Simulation summary

formula & system & method & remark & result \\
\hline
surface step cod* + O* → cyclo[CH$_2$CH$_2$CHCHCH$_2$CHCHCH]* + OH* on Ir(100) & cod: 1,5-cyclooctadiene & r2SCAN+rVV10//rev-vdW-DF2 & the same calculation in rev-vdW-DF2 missed its lab check & activation barrier with respect to the separately adsorbed reactants 0.99 eV \\
CH$_3$OH* + Br* → CH$_3$O* + HBr* over Mo(321) at an Br precoverage of 6.3 per nm² & A = 1.11 nm² & r2SCAN+rVV10//rev-vdW-DF2 & the same calculation in rev-vdW-DF2 missed its lab check on clean surfaces' barriers & activation barrier with respect to the separately adsorbed reactants 0.86 eV; reverse activation barrier from the separately adsorbed products 0.05 eV \\
the reaction Cu(acac)* + H* → Cu* + Hacac* on Al/Cu-terminated θ-CuAl2(101) & Hacac: acetylacetone (enol), acac: acetylacetonate & RPBE//rev-vdW-DF2 & the surface itself rearranges; a lower path, on which other bonds change too, may exist; an earlier saddle may be higher & activation barrier with respect to the separately adsorbed reactants 1.42 eV \\
surface reaction CH$_2$C(O)CHC(CH)O(ads) + O(ads) → CH$_2$C(O)CHC(C)O(ads) + OH(ads) on Rh(100) & - & optB88-vdW//rev-vdW-DF2 & the same calculation in rev-vdW-DF2 missed its lab check & activation barrier with respect to the separately adsorbed reactants 1.10 eV \\